First-principles data

germanium (Ge), substitutional niobium (NbGe), minimum-energy configuration at every charge state
functional: DD-r2SCAN
acceptor level (−1/0) above E_v: 0.07 eV
d(E_T − E_V)/dp, 0/-1 level: 5 meV/GPa
d[E_C − ε(0/-1)]/dP: 44 meV/GPa

α-quartz SiO2 in P3221, C on O's site next to N on O's site, in its lowest form at each charge
functional: DD-r2SCAN
remark: not checked against measurements
donor level (0/+1) above E_v: 5.00 eV

MgZnSe2 in P-4m2, Ag on Mg's site, an ordered alloy
functional: DD-RSH-CAM
remark: less sure for a partly filled d or f shell; a charge may not be stable; a lower state may be missing; this method missed its lab check
double donor level (+1/+2) above E_v: 0.04 eV
double donor level (+1/+2) below E_c: 3.71 eV

monoclinic hafnia in P2_1/c, niobium-nitrogen pair (NbHf–NO), minimum-energy configuration at every charge state
functional: HSE06
remark: the pair may not be bound; its two charges lie on unlike sites or axes; not checked against measurements
double acceptor level (−2/−1) above E_v: 4.89 eV
d(E_T − E_V)/dp, -1/-2 level: 29 meV/GPa
d[E_C − ε(-1/-2)]/dP: -29 meV/GPa

Ge4Se3S in P-1, hydrogen-on-sulfur substitution (HS), alloy with an ordered atomic arrangement
functional: r2SCAN+rVV10 with HSE06 band edges
remark: this method missed its lab check
transition level (−1/+1) above E_v: 0.74 eV
transition level (−1/+1) below E_c: 0.71 eV

trigonal yttrium oxyfluoride, selenium-on-oxygen substitution (SeO)
functional: G0W0 from r2SCAN + r2SCAN relaxation energies
remark: an unsure finite-size correction; the host's gap may be too narrow; a doubtful quasiparticle; not converged with the cell's size; not checked against measurements
transition level (+2/+4) above E_v: 1.88 eV

interstitial Ge atom in phosphosilicate glass with P/Si ratio 1/8, average of the lowest-energy sites of the cells
functional: HSE06 on r2SCAN geometries
remark: not checked against measurements; the glass is a bond-switching model; inside a band
triple donor level (+2/+3) above E_v: -0.46 eV

Al8SbAs7 in F-43m, barium-on-aluminum substitution (BaAl), ordered alloy, 16e, As×4 at 2.48 Å on average
functional: HSE06
remark: not checked against measurements
acceptor level (−1/0) above E_v: 0.69 eV
acceptor level (−1/0) below E_c: 0.97 eV

Ga7AlAs8 in F-43m, zinc-on-aluminum substitution (ZnAl), alloy with an ordered atomic arrangement
functional: r2SCAN with HSE06 band edges + a hydrogenic model with r2SCAN's band mass
remark: spin-orbit coupling matters here, and is left out; this method missed its lab check
acceptor level (−1/0) above E_v: 0.04 eV
acceptor level (−1/0) below E_c: 1.45 eV

HfZrO4 in P21, interstitial Cr, an ordered alloy
functional: DD-RSH-CAM
remark: a lower state may be missing; less sure for a partly filled d or f shell; an unsure finite-size correction; this method missed its lab check
transition level (+4/+5) above E_v: 0.36 eV
transition level (+4/+5) below E_c: 6.37 eV

alpha-aluminum oxide in R-3c, zirconium-yttrium pair (ZrAl–YAl), minimum-energy configuration at every charge state
functional: r2SCAN
remark: not checked against measurements
donor level (0/+1) above E_v: 5.21 eV
d(E_T − E_V)/dp, +1/0 level: 14 meV/GPa
d[E_C − ε(+1/0)]/dP: 36 meV/GPa

diamond cubic Si in Fd-3m, Ge on Si's site next to interstitial Si, net spin 0 μB at charge +2 and 1 μB at charge +1
functional: DD-r2SCAN
remark: one charge is never the lowest (negative U)
double donor level (+1/+2) above E_v: 0.63 eV
double donor level (+1/+2) below E_c: 0.52 eV

Al7BN8 in Cm, palladium-on-boron substitution (PdB), alloy with an ordered atomic arrangement
functional: HSE06
remark: less sure for a partly filled d or f shell; the host's gap may be too narrow
triple acceptor level (−3/−2) above E_v: 3.97 eV
triple acceptor level (−3/−2) below E_c: 1.08 eV

aluminum nitride (AlN), calcium-carbon pair (CaAl–CN), minimum-energy configuration at every charge state
functional: HSE06
remark: the pair may not be bound; not checked against measurements
double acceptor level (−2/−1) above E_v: 3.28 eV
d(E_T − E_V)/dp, -1/-2 level: 8 meV/GPa
d[E_C − ε(-1/-2)]/dP: 36 meV/GPa

4H-SiC in P63mc, C on Si's site next to P on Si's site, on the quasi-cubic site of Si and the quasi-cubic site of Si, net spin 1 μB at charge 0 and 0 μB at charge -1
functional: HISS
remark: one charge is never the lowest (negative U); this method missed its lab check
acceptor level (−1/0) above E_v: 3.37 eV
acceptor level (−1/0) below E_c: 0.31 eV

alpha-quartz GeO2 in P3121, N on O's site next to N on O's site, in its lowest form at each charge
functional: r2SCAN
remark: the pair may not be bound; its two charges lie on unlike sites or axes; not checked against measurements
transition level (−2/0) above E_v: 3.33 eV
d(E_T − E_V)/dp, 0/-2 level: 66 meV/GPa
d[E_C − ε(0/-2)]/dP: -24 meV/GPa

GaAlSb2 in P-4m2, Be on Al's site, an ordered alloy
functional: DD-RSH-CAM + a hydrogenic model with r2SCAN's band mass
remark: spin-orbit coupling matters here, and is left out; this method missed its lab check
acceptor level (−1/0) above E_v: 0.02 eV
acceptor level (−1/0) below E_c: 1.14 eV

zircon-type hafnium orthosilicate, titanium-lanthanum pair (TiHf–LaHf), minimum-energy configuration at every charge state
functional: HSEsol
remark: not checked against measurements
donor level (0/+1) above E_v: 0.26 eV
d(E_T − E_V)/dp, +1/0 level: -4 meV/GPa
d[E_C − ε(+1/0)]/dP: 27 meV/GPa

silicon carbodiimide nitride (Si2CN4) in Aea2, potassium-on-silicon substitution (KSi)
functional: HSE06
remark: the host's gap may be too narrow
triple acceptor level (−3/−2) above E_v: 2.73 eV
triple acceptor level (−3/−2) below E_c: 3.05 eV

YAl3N4 in Cm, palladium-on-aluminum substitution (PdAl), ordered-alloy cell, site 2a, N coordination number 4, mean interatomic distance to these N atoms 1.95 Å
functional: r2SCAN with HSE06 band edges
remark: less sure for a partly filled d or f shell; the host's gap may be too narrow
acceptor level (−1/0) above E_v: 1.93 eV
acceptor level (−1/0) below E_c: 1.78 eV
double acceptor level (−2/−1) above E_v: 2.55 eV
double acceptor level (−2/−1) below E_c: 1.16 eV
triple acceptor level (−3/−2) above E_v: 3.28 eV
triple acceptor level (−3/−2) below E_c: 0.43 eV

ScAl7N8 in Cm, boron-on-nitrogen substitution (BN), ordered-alloy cell, site 2a, Al coordination number 4, mean interatomic distance to these Al atoms 1.94 Å
functional: r2SCAN with HSE06 band edges
remark: an unsure finite-size correction; the host's gap may be too narrow
transition level (+5/+6) above E_v: 0.72 eV
transition level (+5/+6) below E_c: 4.62 eV
transition level (+4/+5) above E_v: 1.14 eV
transition level (+4/+5) below E_c: 4.21 eV

tetragonal BTO, lanthanum-on-titanium substitution (LaTi)
functional: DD-RSH-CAM
remark: the perfect host is probably unstable at 0 K; less sure for a partly filled d or f shell; this method missed its lab check
transition level (−1/+1) above E_v: 1.15 eV
transition level (−1/+1) below E_c: 3.17 eV

galena (lead(II) sulfide), bismuth-on-lead substitution (BiPb)
functional: r2SCAN+rVV10 with HSE06 band edges + a hydrogenic model with r2SCAN's band mass
remark: spin-orbit coupling matters here, and is left out; this method missed its lab check
donor level (0/+1) above E_v: 0.80 eV
donor level (0/+1) below E_c: 0.00 eV

beta-gallium(III) oxide, interstitial oxygen (O_i), μ_tot(q = +1) = 1 μB, μ_tot(q = 0) = 0 μB
functional: DD-r2SCAN
donor level (0/+1) above E_v: 2.12 eV
donor level (0/+1) below E_c: 3.43 eV